Computed values

Calculations on the elementary step SiCl(CH3)2* + * → SiClCH3* + CH3* on Ir(111) with r2SCAN+rVV10//rev-vdW-DF2 (remark: the same calculation in rev-vdW-DF2 missed its lab check) yield an activation barrier from the adsorbed reactant of 0.43 eV. Calculations on surface decomposition of SiCl$_3$OH* to SiCl$_2$OH* + Cl* on the Si termination of tetragonal-phase MoSi$_2$(112) with harmonic transition-state theory on RPBE//rev-vdW-DF2 yield a log10 of the backward rate constant in s⁻¹ (300 °C, per site at unit coverages) of -3.3 and a log10 of the reaction probability per collision from the gas (300 °C) of -15.0. With harmonic transition-state theory on RPBE//rev-vdW-DF2, we obtain for the reaction Ru(Me-amd)(CO)2* → Ru(CO)2* + Me-amd* on Ru(0001) (Me-amd: N,N'-dimethylacetamidinate) (remark: DFT didn't follow the whole path) a log10 of the forward rate constant in s⁻¹ (200 °C) of 5.4, a log10 of the forward rate constant in s⁻¹ (300 °C) of 7.0, a log10 of the forward rate constant in s⁻¹ (400 °C) of 8.1 and a log10 of the backward rate constant in s⁻¹ (300 °C, per site at unit coverages) of 4.9. With PBEsol (partly with r2SCAN force constants) + T-matrix and Boltzmann transport, we obtain for the Hf$_\text{B}$ defect in cubic BAs (1E20 defects/cm3 of charge +1, Hf relaxes away from the ideal site, phonon scattering by carriers not included) (remark: the same calculation in r2SCAN missed its lab check on dopants that give free carriers; from a small supercell, whose images affect the defect strongly) a reduction of the lattice thermal conductivity at 300 K of 93 % and an added thermal resistivity at 300 K of 11 m K/kW. Calculations on a Ga atom (bonded to 4 O at 1.79 to 1.88 Å) in amorphous In-Ga-Zn oxide (In:Ga:Zn = 1:3:2) (defect-free, quenched sample 3) with r2SCAN with semicore states (remark: such values missed their lab check; a learned potential made the glass; the sign means little, as η is near 1) yield a quadrupole coupling C_Q of ⁷¹Ga of -17.9 MHz. Calculations on the unimolecular decomposition SiCl$_3$(O$_2$CH)⁻ → Cl⁻ + SiCl$_2$(O$_2$CH) in vacuum with ωB97M-V//ωB97X-D3(BJ) (remark: not checked against measurements) yield a dissociation energy at 0 K of 1.99 eV. With HISS, we obtain for oxygen vacancy, low-density amorphous InGaZnO$_4$, 5.53 g/cc (168-atom model no. 7, E$_F$ = E$_{CBM}$, chemical potential from ½O$_2$) (remark: a learned potential made the glass; not checked against measurements; the highest saddle's energy is only estimated) a lowest formation energy plus long-range migration barrier (charge +2) of 5.15 eV. Calculations on the WCl$_3$(OH)⁻ + Cl dissociation channel of electron attachment to an isolated WCl$_4$(OH) molecule with ωB97M-V//ωB97X-D3(BJ) (remark: not checked against measurements) yield a thermochemical threshold energy at 0 K of 0.97 eV. Calculations on Sr-site-substituted SrTiO$_3$ in the perovskite structure (3 Ba per 4 f.u.) (lowest-energy configuration found, zero stress, space group Pm) with r2SCAN+rVV10 (remark: not checked against measurements; a lower form of the perovskite cell exists) yield an effective coordination number of Sr of 11.7, a largest displacement of Sr from its ideal site of 0.13 Å, a mean bond length of Ti of 1.955 Å, a shortest bond of Ti of 1.876 Å, an effective coordination number of Ti of 5.4 and a largest displacement of Ti from its ideal site of 0.17 Å. With transition-state theory on r2SCAN+rVV10, we obtain for the reaction MoCl4* → MoCl3* + Cl* (further dissociation; following MoCl5 → MoCl4* + Cl*; the grafted Mo is bonded to four W of the surface) on bare W(110) (1.13 nm² cell) (remark: not checked against measurements) a log10 of the rate constant of crossing the barrier in s⁻¹ (100 °C) of 11.3, a log10 of the rate constant of crossing the barrier in s⁻¹ (200 °C) of 11.6, a log10 of the rate constant of crossing the barrier in s⁻¹ (300 °C) of 11.7 and a log10 of the rate constant of crossing the barrier in s⁻¹ (400 °C) of 11.9. Calculations on interstitial Cl in Si2ON2 in Cmc21 with r2SCAN with HSE06 band edges (remark: a lower state may be missing; such peaks were too low in GaN) yield an emission peak if radiative (electron capture at charge 0) of 3.20 eV. Calculations on a shorted FeCAP made of (001)-oriented Pca21 ZrO$_2$ and (0001)-oriented, tungsten-terminated WN electrodes (thickness 8 cation planes, NiAs-structured WN strained in plane to the ferroelectric, atomically sharp interfaces, monodomain, polarization with respect to the cubic fluorite phase) with TASK on r2SCAN+rVV10 geometries (remark: the same calculation in r2SCAN+rVV10 missed its lab check; the electrode is strained by up to 6.8%; includes any change in the interface's bonding) yield a change in the electron barrier on polarization switching (pointing away from the electrode minus toward it) of 0.01 eV. Calculations on the recoil ejection of H from the surface of amorphous SiO$_2$ (1.4 free OH nm⁻²) (PKA: outermost H with 1 H–O bond to the surface, E$_{PKA}$ = 7.391 eV, direction: outward normal, cell: 1.45 nm², temperature: 0 K, one trajectory) with r2SCAN molecular dynamics (remark: a learned potential made the glass) yield a magnetic moment within the H's atomic spheres (at 1.45 fs) of 0.00 μB, a magnetic moment within the H's atomic spheres (at 3.06 fs) of 0.00 μB, a magnetic moment within the H's atomic spheres (at 5.01 fs) of 0.00 μB, a magnetic moment within the H's atomic spheres (at 8.22 fs) of 0.31 μB and a magnetic moment within the H's atomic spheres (at 13.77 fs) of 0.37 μB. With ωB97X-D3(BJ), we obtain for gaseous guan⁻ (singlet, anion of: the neutral radical of the N,N'-diisopropyl-2-dimethylamidoguanidinato ligand) a least positive Hirshfeld charge on one CH3 group of -0.07 e, a most positive Hirshfeld charge on one CH3 group of 0.03 e, a least positive Hirshfeld charge on one CH group of -0.03 e, a most positive Hirshfeld charge on one CH group of -0.02 e, a least positive Hirshfeld charge on one N atom of -0.32 e and a most positive Hirshfeld charge on one N atom of -0.17 e. Calculations on the HF-promoted hydrolytic cleavage of the B–F bond in the [B(OH)$_3$-F]⁻ anion in water (3 further explicit waters, etchant at 1 mol/L, an alternative to the lowest path found, dissociative path) with LC-ωPBE-D3(BJ)/SMD//B3LYP-D4 (remark: this method missed its lab check) yield a Gibbs energy barrier at 25 °C (largest rise from the reactants or any minimum reached first) of 41.4 kJ/mol. With PBE0-D3(BJ)//ωB97X-D3(BJ), we obtain for the gas-phase dissociative ionization e⁻ + SiClBrI → SiClBr + I⁺ + 2 e⁻ (remark: not checked against measurements) a thermochemical threshold energy at 0 K of 12.00 eV.